Calculated properties

1. Mo2GeSi3 in Amm2: SevenNet-0 (machine-learned potential) shear modulus (Hill average) 52.67 GPa, Young's modulus (Hill average) 144.9 GPa
2. ordered In0.5Al0.5As in No. 31: RPBE+D3 hole mass (harmonic mean over directions) 0.134 m_e